Crystal & Theory & Formation energy E_f relative to the atom in bulk crystalline Si [eV] & Final-state energy relative to the initial state of the hop [eV] \\
\hline
boron diffusion via the O–Si⁴⁺–O path around site 4 (∠Si–O–Si = 125° and 131°) in Si(001)/SiO2 interface model B & HSE06 & 1.31 & 1.46 \\
O–Si(IV)–O diffusion step for arsenic at the model D interface between Si(111) and SiO2 (around site 29, with Si–O–Si angles of 153° and 148°) & PET-MAD (a learned potential) & 4.48 & -0.420 \\
Ge diffusion via the O-Sn-O path (Sn on the Si⁴⁺ site) at a rough SiO2/Si(001) interface (around 15, ∠Si-O-Si = 137° and 172°) & PET-MAD (a learned potential) & 1.71 & 0.512 \\
Rn diffusing via O-Si⁴⁺-O in a-SiO2 (model C, site 60, Si-O-Si bond angles of 131° and 129°) & PET-MAD (a learned potential) & -7.20 & 0.00201 \\